DFT results

r²SCAN+rVV10 predicts that the reaction Ru(tmm)(CO)3 → C7H5O3Ru* + H* (by C-H scission; Ru(tmm)(CO)3 = tricarbonyl(trimethylenemethane)ruthenium) at a full inhibitor layer of ethanol (bound by EtOH → C2H5O* + ½ H2; 5.9 per nm²), less one molecule per cell, on bare Mo(110) slab (1.54 nm² cell) (remark: not checked against measurements; the inhibitors move aside, over an unknown barrier; the reference layer relaxed to a lower form) has a reaction energy (from the separated reactants to the adsorbed products) of -0.66 eV.
rev-vdW-DF2//r²SCAN+rVV10 predicts that the reaction [C6H5N]H* + AlEt3 → [C6H5N]AlEt2* + C2H6 (AlEt3 = triethylaluminium) at a full inhibitor layer of aniline (bound by aniline → C6H6N* + ½ H2; 1.9 per nm²) on bare Ru(0001) slab (1.57 nm² cell) (remark: not checked against measurements) has a reaction energy (from the separated reactants to the adsorbed products) of -1.71 eV and a reaction energy (from the separated reactants to the separated products) of -2.26 eV.
rev-vdW-DF2//r²SCAN+rVV10 predicts that the reaction O-[C3H9Si]* + Hf(MeCp)2Me2 → O-Hf(MeCp)2Me* + [C3H9Si]Me (Hf(MeCp)2Me2 = dimethylbis(methylcyclopentadienyl)hafnium) at a full inhibitor layer of (dimethylamino)trimethylsilane (bound by SiMe3(NMe2) + H* → SiC3H9* + C2H7N; 2.8 per nm²), less one molecule per cell, on amorphous SiO2 with 4.1 OH/nm² (1.45 nm² cell) (remark: not checked against measurements; one patch of a glass that a learned potential made; the slab has a lower form) has a reaction energy (from the separated reactants to the adsorbed products) of -1.26 eV and a reaction energy (from the separated reactants to the separated products) of -0.81 eV.